Calculated properties

With DFT-PBE, we obtain for ZrTi3Si4 (space group P21/m) (+2.25% uniaxial strain along [010]) (remark: doubtful: the average over energy may be far from the value at the Fermi level itself, and can even change the other way) a density of states within about 0.4 eV of the Fermi energy of 0.402 states/eV per atom.
Calculations on Ru₃O₈ (space group Cmmm) with DFT (r2SCAN) yield a density of states within about 0.4 eV of the Fermi energy of 0.526 states/eV per atom.
Calculations on WMoTe₄ (space group P2₁/m) with DFT (LDA) yield a density of states within about 0.4 eV of the Fermi energy of 0.341 states/eV per atom.
Calculations on TaWMo₂N₄ (space group P3m1) (+0.5% uniaxial strain along [0001]) with vdW-DF-C09 yield a density of states within about 0.4 eV of the Fermi energy of 0.412 states/eV per atom.